formula  case  method  remark  result
amorphous In-Ga-O with In:Ga = 2:1  O atom (bonded to 4 In at 2.13 to 2.32 Å) (the lower in coupling of 2 such), melt-quench model no. 3, without defects  HSE06 on r2SCAN geometries  such values missed their lab check; a learned potential made the glass  nuclear quadrupole coupling constant C_Q of ¹⁷O 2.20 MHz
non-crystalline In–Ga–Zn oxide with [In]:[Ga]:[Zn] = 4:1:1  O atom (bonded to 4 In; 3.34 Å from the defect) at an O vacancy with one H 4.0 Å away (charge -1; as H on metal; the missing O was bonded to 4 In; the metals nearest to the vacant site are In at 1.7 Å, In at 1.9 Å, In at 2.0 Å, Zn at 3.7 Å and Ga at 3.8 Å)  r2SCAN  such values missed their lab check; a learned potential made the glass; metals trap two of the electrons, and in HSE06 such forms are almost never as stable as charge +1  nuclear quadrupole coupling constant C_Q of ¹⁷O 1.61 MHz; asymmetry parameter η of the electric field gradient tensor 0.80
amorphous In-Zn-O with In:Zn = 5:1  O atom (bonded to 2 In and 2 Zn; 3.18 Å from the defect) at interstitial H (charge -1; as H on metal; nearest metals In at 1.9 Å, In at 2.0 Å, In at 2.9 Å, In at 3.1 Å and In at 3.3 Å)  HSE06 on r2SCAN geometries  such values missed their lab check; a learned potential made the glass; usually not the lowest form at this charge; includes a lasting rearrangement of the glass  nuclear quadrupole coupling constant C_Q of ¹⁷O 3.87 MHz
amorphous In-Ga-O with In:Ga = 1:2  O atom (bonded to 1 In and 2 Ga at 1.84 to 2.17 Å), melt-quench model no. 4, without defects  r2SCAN  such values missed their lab check; a learned potential made the glass  nuclear quadrupole coupling constant C_Q of ¹⁷O 6.01 MHz; asymmetry parameter η of the electric field gradient tensor 0.32
amorphous Ga2O3  O atom (bonded to 2 Ga; 3.21 Å from the defect) at interstitial H (charge +1; as a hydroxyl; nearest metals Ga at 2.4 Å, Ga at 2.7 Å, Ga at 3.1 Å, Ga at 3.3 Å and Ga at 3.3 Å)  r2SCAN  such values missed their lab check; a learned potential made the glass  nuclear quadrupole coupling constant C_Q of ¹⁷O 5.66 MHz; asymmetry parameter η of the electric field gradient tensor 0.80
amorphous Ga-Zn-O with Ga:Zn = 1:5  O atom (bonded to 4 Zn; 3.96 Å from the defect) at an O vacancy (charge 0; the missing O was bonded to 2 Ga and 1 Zn; nearest metals Ga at 1.3 Å, Ga at 1.5 Å, Zn at 2.6 Å, Zn at 3.1 Å and Zn at 3.1 Å)  HSE06 on r2SCAN geometries  such values missed their lab check; a learned potential made the glass  nuclear quadrupole coupling constant C_Q of ¹⁷O 1.32 MHz
amorphous In-Zn-O with In:Zn = 2:1  O atom (bonded to 3 In and 1 Zn; 2.64 Å from the defect) at an O vacancy holding one H (charge +1; as H on metal; the missing O was bonded to 4 In; nearest metals In at 1.9 Å, In at 2.1 Å, In at 2.4 Å, In at 2.6 Å and In at 3.3 Å)  r2SCAN  such values missed their lab check; a learned potential made the glass  nuclear quadrupole coupling constant C_Q of ¹⁷O 4.93 MHz; asymmetry parameter η of the electric field gradient tensor 0.31
amorphous In-Ga-O with In:Ga = 1:1  O atom (bonded to 2 In and 1 Ga; 3.92 Å from the defect) at interstitial H (charge +1; as a hydroxyl; nearest metals Ga at 2.3 Å, Ga at 2.4 Å, Ga at 2.7 Å, Ga at 2.8 Å and In at 2.9 Å)  LAK on r2SCAN geometries  such values missed their lab check; a learned potential made the glass  nuclear quadrupole coupling constant C_Q of ¹⁷O 4.14 MHz
non-crystalline In–Ga–Zn oxide with [In]:[Ga]:[Zn] = 2:1:3  O atom (bonded to 2 Ga and 1 Zn at 1.84 to 1.98 Å), melt-quench model no. 3, without defects  HSE06 on r2SCAN geometries  such values missed their lab check; a learned potential made the glass  nuclear quadrupole coupling constant C_Q of ¹⁷O 5.06 MHz
non-crystalline In–Ga–Zn oxide with [In]:[Ga]:[Zn] = 3:2:1  O atom (bonded to 1 In, 1 Ga and 1 Zn at 1.82 to 2.16 Å), melt-quench model no. 4, without defects  r2SCAN  such values missed their lab check; a learned potential made the glass  nuclear quadrupole coupling constant C_Q of ¹⁷O 4.70 MHz; asymmetry parameter η of the electric field gradient tensor 0.66
amorphous Ga-Zn-O with Ga:Zn = 1:1  O atom (bonded to 2 Ga and 1 Zn; 3.56 Å from the defect) at interstitial H (charge -1; as a hydroxyl; nearest metals Zn at 2.4 Å, Zn at 2.4 Å, Zn at 2.5 Å, Zn at 2.6 Å and Ga at 2.7 Å)  HSE06 on r2SCAN geometries  such values missed their lab check; a learned potential made the glass; metals trap two of the electrons; includes a lasting rearrangement of the glass  nuclear quadrupole coupling constant C_Q of ¹⁷O 5.54 MHz
amorphous In-Zn-O with In:Zn = 1:5  O atom (bonded to 4 Zn; 3.57 Å from the defect) at an O vacancy holding one H (charge -1; as H on metal; the missing O was bonded to 4 Zn; nearest metals Zn at 1.7 Å, Zn at 1.8 Å, Zn at 1.9 Å, Zn at 2.1 Å and Zn at 3.2 Å)  LAK on r2SCAN geometries  such values missed their lab check; a learned potential made the glass; it may ionize in a larger cell; metals trap two of the electrons, and in HSE06 such forms are almost never as stable as charge +1  nuclear quadrupole coupling constant C_Q of ¹⁷O -1.54 MHz